formula & space group & system & method & remark & result & experimental value \\
\hline
orthorhombic Li2C2 & Immm & - & diffusion Monte Carlo on cohesion (with LDA's fixed nodes, against r²SCAN) & - & correction by diffusion Monte Carlo to the cohesive energy 0.06 eV per atom & - \\
Mg & Fm-3m & no spin & DFT-r2SCAN & - & density 1.78 g/cm³; cohesive energy 1.69 eV/atom; states at Fermi level 0.431 per eV per atom & Mg (P63/mmc): cohesive energy 1.56 eV per atom (sublimation enthalpy); Mg (hcp, P63/mmc): density 1.738 g/cm³ (293 K) \\
orthorhombic Ru7SnO16 & Cmmm & double counting: fixed, bands: pbesol, kelvin: 600 & PBEsol+DMFT at 600 K with a fixed double counting, paramagnetic & - & paramagnet's gap by DMFT 0.0 eV; mass enhancement by DMFT 1.69; electronic heat capacity coefficient γ by DMFT, per formula unit 78.5 mJ/(mol K²); paramagnet's largest lasting local moment along one axis by DMFT 0.75 μB; largest instantaneous local moment along one axis by DMFT 1.70 μB & - \\
trigonal VAs2O6 & P-31m & - & r²SCAN+U & - & density 5.38 g/cm³; energy above competing phases 65 meV/atom & - \\
trigonal Mg13RhC14N28 & P-3m1 & - & DFT-PBEsol & - & largest atomic moment 0.47 μB; magnetisation 0.02 T; size of the spin polarisation at Fermi level 82 %; lead of parallel spins over the best other order 16 meV per magnetic atom & - \\
ScHf2Ni9 & R-3m & (01-12) surface, no spin & DFT-PBEsol & - & surface energy 2.44 J/m2 & - \\
trigonal NbFe2N2 & P-3 & - & r²SCAN+rVV10 & - & magnetic moment 0.00 μB/atom & - \\
alpha-AlF3 & R-3c & (01-12) surface plane & DFT-r2SCAN & may be polar & surface energy 2.73 J/m2 & - \\
Li2CrSi4O10 & P-1 & - & r²SCAN+U+rVV10 & - & formation energy -2.80 eV/atom & - \\
monoclinic Mn2Li6ON2S & Pc & - & DFT-r2SCAN & - & volume 11.6 Å³/atom & - \\
orthorhombic Y2Sr3P4 & Pnma & - & DFT-r2SCAN & - & formation energy -1.45 eV/atom & - \\
LuFeO3 & P63cm & - & r²SCAN+U & - & formation energy -2.84 eV/atom & - \\
Cs3Sb2Br6Cl3 & P-3m1 & (0001) surface & r²SCAN+rVV10 & - & surface energy 0.14 J/m2 & - \\
triclinic Sn2Sc4Fe4Cu8O21 & P1 & - & r²SCAN+U & - & volume 12.1 Å³/atom & - \\
triclinic VRhS4 & P1 & - & r²SCAN+rVV10 & - & density 4.69 g/cm³; energy above competing phases 59 meV/atom; cohesive energy 4.62 eV/atom; states at Fermi level 0.39 per eV per atom & - \\
cubic BN & - & - & diffusion Monte Carlo on cohesion (with LDA's fixed nodes, against r²SCAN+rVV10) & - & correction by diffusion Monte Carlo to the cohesive energy -0.11 eV per atom & - \\
monoclinic VCr2O6 & Cm & - & r²SCAN+U & - & formation energy -2.24 eV/atom & - \\
monoclinic RuCrNdSrO6 & P2_1 & - & DFT-r2SCAN & 4f moments left out & largest atomic moment 2.25 μB; magnetisation 0.00 T; lead of parallel spins over the best other order -57.8 meV per magnetic atom & - \\
rhombohedral Mn2V2C3 & R-3m & (0001) surface plane & DFT-r2SCAN & - & surface energy 1.68 J/m2 & - \\
BiGaO3 & Pnma & - & DD-r²SCANH with spin-orbit coupling & - & computed band gap 3.69 eV & - \\
tetragonal Cr3S4 & I4_1/amd & u: 6.5, double counting: fixed, bands: pbesol, kelvin: 600 & PBEsol+DMFT at 600 K with U = 6.5 eV and a fixed double counting, paramagnetic & - & paramagnet's gap by DMFT 0.0 eV; paramagnet's largest lasting local moment along one axis by DMFT 3.96 μB; largest instantaneous local moment along one axis by DMFT 4.08 μB & - \\
LaBiO2 & C2/m & - & r²SCAN+rVV10 & - & formation energy -2.58 eV/atom & - \\
monoclinic ScAs3Se6 & Pm & - & r²SCAN+rVV10 & - & magnetic moment 0.00 μB/atom & - \\
monoclinic SiSe3 & Cc & - & r²SCAN+rVV10 & - & formation energy -0.35 eV/atom & - \\